Calculated properties

hybrid DFT (HSE06) predicts that AsTeS₂ (P1) has an electronic contribution to the dielectric constant of 7.00, an index of refraction (n) of 2.65, a refractive index anisotropy (Δn) of 0.613, a below-bandgap Fresnel reflectance of 0.204 and an electronic polarizability of 18.5 Å³ per formula unit. r²SCAN+U predicts that hexagonal perovskite Ba₃Cr₂WO₉ has a mean on-site force constant Φii of Ba of 112 N/m, a mean on-site force constant Φii of Cr of 344 N/m, a mean on-site force constant Φii of W of 614 N/m and a mean on-site force constant Φii of O of 198 N/m. HSE06 with spin–orbit coupling gives chalcopyrite CuGaTe2 (I-42d) a thermopower S (undoped, a direction, 600 K) of -349 μV/K, a thermopower S (undoped, a direction, 900 K) of -199 μV/K, an undoped c-axis Seebeck coefficient at 600 K of -236 μV/K and an undoped c-axis Seebeck coefficient at 900 K of -85 μV/K. HSE06 with spin–orbit coupling gives electrons in Zn₄OS₃ (P4̄3m) a thermopower at 600 K for a doping level of 1e+18 cm⁻³ of -391 μV/K, a thermopower at 600 K for a doping level of 1e+19 cm⁻³ of -202 μV/K and a thermopower at 600 K for a doping level of 1e+20 cm⁻³ of -67 μV/K.